Calculated properties

| crystal | space group | system | theory | result |
|---|---|---|---|---|
| cubic Rb2InCuCl6 (rubidium indium copper chloride) | Fm-3m | under biaxial strain of +2.4% in the (001) plane, other dimensions fixed | DFT (r2SCAN) | nearest-neighbor distance averaged over all atoms 2.710 Å; minimum first-shell coordination distance d_min of Cu 2.400 Å; distance from Cu to its farthest first-shell neighbor 2.635 Å |
| trigonal ordered In0.5Ga0.5S0.5Se0.5 | P3m1 | under biaxial strain of +4.5% in the (0001) plane, other dimensions fixed | PBE+D3(BJ) | nearest-neighbor distance averaged over all atoms 2.549 Å; minimum first-shell coordination distance d_min of Se 2.542 Å; distance from Se to its farthest first-shell neighbor 2.651 Å |
| orthorhombic ordered Ba0.5Sr0.5ZrO3 | Imm2 | fixed BaSrTi2O6 cell | DFT (PBEsol) | nearest-neighbor distance averaged over all atoms 2.082 Å; mean distance between the zirconium site and the 6 closest atoms 2.009 Å |
| hexagonal TaMoS4 (tantalum molybdenum sulfide) | P-6m2 | under biaxial strain of +2.4% in the (0001) plane, other dimensions fixed | PBE+D3(BJ) | nearest-neighbor distance averaged over all atoms 2.453 Å; minimum first-shell coordination distance d_min of Ta 2.470 Å; distance from Ta to its farthest first-shell neighbor 2.470 Å |
| CsCl-type NiMn | - | fixed NiAl cell | DFT (PBEsol) | nearest-neighbor distance averaged over all atoms 2.479 Å; mean distance between the manganese site and the 8 closest atoms 2.479 Å |
| tetragonal CrHfCN | P4/mmm | fixed TiHfCN cell | DFT (PBE) | nearest-neighbor distance averaged over all atoms 2.219 Å; mean distance between the chromium site and the 6 closest atoms 2.228 Å |
| NdLaBr4 (neodymium lanthanum bromide) | - | isolated sheet, in-plane strain: +6%, biaxial | DFT (PBEsol) | nearest-neighbor distance averaged over all atoms 3.195 Å; vertical height h between the lowest and highest atoms 3.319 Å; minimum first-shell coordination distance d_min of Br 3.191 Å; distance from Br to its farthest first-shell neighbor 3.933 Å |
| cubic RuS2 (ruthenium sulfide) | Pa-3 | fixed RuSe2 cell | DFT (PBEsol) | nearest-neighbor distance averaged over all atoms 2.384 Å; mean distance between the sulfur site and the 4 closest atoms 2.440 Å |
| tetragonal ordered Cd0.5Zn0.5Cl2 | I-4 | under biaxial strain of -1.5% in the (100) plane, other dimensions fixed | DFT (PBEsol) | nearest-neighbor distance averaged over all atoms 2.296 Å; minimum first-shell coordination distance d_min of Zn 2.261 Å; distance from Zn to its farthest first-shell neighbor 2.262 Å |
| RuPt | P4/mmm | on the lattice of FeRu | DFT (PBEsol) | nearest-neighbor distance averaged over all atoms 2.539 Å; mean distance between the platinum site and the 12 closest atoms 2.549 Å |
| tetragonal Ho-Os-Pb compound HoOs2Pb2 | I4/mmm | fixed HoOs2Sn2 cell | DFT (PBEsol) | nearest-neighbor distance averaged over all atoms 2.754 Å; mean distance between the lead site and the 5 closest atoms 2.615 Å |
| monoclinic Ir2PdNiSi4 (iridium palladium nickel silicide) | Pm | sheared by +1.5% between the [100] and [010] axes | DFT (PBE) | nearest-neighbor distance averaged over all atoms 2.389 Å; minimum first-shell coordination distance d_min of Si 2.363 Å; distance from Si to its farthest first-shell neighbor 2.856 Å |
| SnSeTe | - | sheet, on the lattice of MoSeTe | DFT (PBE) | nearest-neighbor distance averaged over all atoms 2.989 Å; vertical height h between the lowest and highest atoms 5.125 Å; mean distance between the tin site and the 6 closest atoms 3.100 Å |
| rhombohedral GaAl6As7 (gallium aluminum arsenide) | R3m | sheared by +1.12% between the [0001] and [1-100] axes | DFT (PBE) | nearest-neighbor distance averaged over all atoms 2.479 Å; minimum first-shell coordination distance d_min of As 2.477 Å; distance from As to its farthest first-shell neighbor 2.490 Å |
| tetragonal Sr2TiGeO6 | I4/m | fixed Sr2TiPbO6 cell | DFT (PBEsol) | nearest-neighbor distance averaged over all atoms 2.164 Å; mean distance between the germanium site and the 6 closest atoms 1.997 Å |
| tetragonal Ru-Ni-Al compound RuNiAl2 | P4/mmm | sheared by +4.5% between the [100] and [001] axes | DFT (PBEsol) | nearest-neighbor distance averaged over all atoms 2.492 Å; minimum first-shell coordination distance d_min of Ru 2.511 Å; distance from Ru to its farthest first-shell neighbor 2.972 Å |
| tetragonal Mn-Fe-Ga compound MnFe2Ga | I4/mmm | under biaxial strain of +2.25% in the (001) plane, other dimensions fixed | DFT (PBEsol) | nearest-neighbor distance averaged over all atoms 2.465 Å; minimum first-shell coordination distance d_min of Fe 2.465 Å; distance from Fe to its farthest first-shell neighbor 2.465 Å |
| monoclinic Pt-Ag-Cu compound Pt2AgCu3 | Pm | fixed Ni2AgCu3 cell | DFT (PBEsol) | nearest-neighbor distance averaged over all atoms 2.478 Å; mean distance between the platinum site and the 12 closest atoms 2.588 Å |
| tetragonal ordered Sc0.6In0.4N | I4/mmm | under biaxial strain of -3% in the (001) plane, other dimensions fixed | DFT (PBEsol) | nearest-neighbor distance averaged over all atoms 2.197 Å; minimum first-shell coordination distance d_min of Sc 2.181 Å; distance from Sc to its farthest first-shell neighbor 2.291 Å |
| GeSSe | - | isolated sheet, uniaxially strained in-plane by +1.2%, normal to a shortest lattice vector | DFT (PBE) | nearest-neighbor distance averaged over all atoms 2.491 Å; vertical height h between the lowest and highest atoms 2.901 Å; minimum first-shell coordination distance d_min of Se 2.552 Å; distance from Se to its farthest first-shell neighbor 2.569 Å; in-plane transverse strain -0.351 % |
| rock-salt ZrN | Fm-3m | +3% biaxial strain in the (001) plane, other dimensions held | DFT (PBE) | nearest-neighbor distance averaged over all atoms 2.298 Å; minimum first-shell coordination distance d_min of Zr 2.298 Å; distance from Zr to its farthest first-shell neighbor 2.367 Å |
| BP | F-43m | on the lattice of BAs | DFT (PBE) | nearest-neighbor distance averaged over all atoms 2.086 Å; mean distance between the phosphorus site and the 4 closest atoms 2.086 Å |
| orthorhombic TaMo3As4 (tantalum molybdenum arsenide) | Cmc2_1 | sheared by +4.5% between the [001] and [010] axes | DFT (r2SCAN) | nearest-neighbor distance averaged over all atoms 2.531 Å; minimum first-shell coordination distance d_min of As 2.498 Å; distance from As to its farthest first-shell neighbor 3.051 Å |
| ScSnSbSe4 | - | isolated sheet | DFT (PBEsol) | nearest-neighbor distance averaged over all atoms 2.774 Å; vertical height h between the lowest and highest atoms 10.03 Å; cell parameter a 3.985 Å; mean first-shell distance ⟨R⟩ for the Se site 2.850 Å |